Computed values

When Au3CuSn4 (P2/m) is calculated with PBE, the V/N is 23 Å³/atom.